First-principles data

Pca2₁ HfO2 with 12.5% Ce on the cation sites ((111) film at 0% biaxial strain, one quasi-random Hf28Ce4O64 cell, lowest unconstrained path found for polarization reversal in 32 formula units) was studied in HSE06 on r²SCAN+rVV10 geometries (remark: not checked against measurements), where its switching barrier equals 52.2 meV per formula unit.